Computed values

Q: What does r2SCAN give for a neutral Y-on-Ca antisite in Ca2YAu3 (Cmmm) (24-atom cell)?
A: The maximum displacement of a host atom from its unrelaxed position is 0.108 Å.

Task: estimate the r2SCAN result for a neutral nitrogen interstitial defect in Mg15Si (No. 187) (48-atom supercell).
Answer: maximum displacement of a host atom from its unrelaxed position 0.109 Å

Task: estimate the r2SCAN+D3(BJ) result for neutral interstitial mercury in HgSe (No. 62) (32-atom supercell).
Answer: maximum displacement of a host atom from its unrelaxed position 1.524 Å

Task: estimate the r2SCAN result for a neutral fluorine interstitial defect in GaAl3As3Sb (No. 25) (32-atom supercell).
Answer: maximum displacement of a host atom from its unrelaxed position 0.407 Å

Q: What does r2SCAN give for a neutral Cu interstitial in Ag6TaNbS8 (P-4m2) (32-atom cell)?
A: The maximum displacement of a host atom from its unrelaxed position is 3.044 Å.

Q: What does r2SCAN give for a neutral Li interstitial in Ca2GeP2 (Cmc21) (30-atom cell)?
A: The maximum displacement of a host atom from its unrelaxed position is 0.325 Å.

Q: What does PBEsol give for a neutral C interstitial in Zr3Ta2WC6 (P1) (36-atom cell)?
A: The maximum displacement of a host atom from its unrelaxed position is 0.520 Å.

Task: estimate the r2SCAN result for a neutral C interstitial in NiAuSn4 (P4/mmm) (24-atom cell).
Answer: maximum displacement of a host atom from its unrelaxed position 0.455 Å

Q: What does r2SCAN give for a neutral H interstitial in TaNb2Mo5 (I4/mmm) (32-atom cell)?
A: The maximum displacement of a host atom from its unrelaxed position is 0.068 Å.

Task: estimate the r2SCAN result for a neutral Al-on-Au antisite (site 2 of 3) in Ba4Au3Al (Pmm2) (32-atom cell).
Answer: maximum displacement of a host atom from its unrelaxed position 0.241 Å

Task: estimate the r2SCAN result for a neutral oxygen interstitial defect in TiW2 (No. 139) (27-atom supercell).
Answer: maximum displacement of a host atom from its unrelaxed position 0.406 Å

Q: What does r2SCAN give for a neutral carbon interstitial defect in Sc4Ni5Zn (No. 123) (40-atom supercell)?
A: The maximum displacement of a host atom from its unrelaxed position is 0.279 Å.